1. α-Al2O3 in R-3c, Rh on Al's site, in its lowest form at each charge: DD-r2SCAN (remark: the supercell may bias an open shell's anisotropy; not checked against measurements) gradient of formation energy against tensile biaxial strain, (001) plane, charge -1, p-type limit (E$_F$ at VBM) -344 meV/%, strain derivative of the defect formation energy for uniaxial stress along [100] (tensile strain positive), charge state -1, E$_F$ at the VBM, minimum over defect orientations -149 meV/%, strain coefficient of the formation energy (tension positive) for uniaxial loading along [100] with free lateral relaxation, most positive over orientations, charge -1, Fermi level at E$_V$ -92 meV/%
2. monoclinic HfO$_2$ in P2$_1$/c, no. 14, Ru in an interstitial position, lowest-energy configuration for each charge state: r2SCAN (remark: the spin is unsure; the supercell may bias an open shell's anisotropy; not checked against measurements) gradient of formation energy against tensile biaxial strain, (001) plane, charge +2, p-type limit (E$_F$ at VBM) -167 meV/%, strain derivative of the defect formation energy under uniaxial tension along [100], charge state +2, Fermi level at the VBM -40 meV/%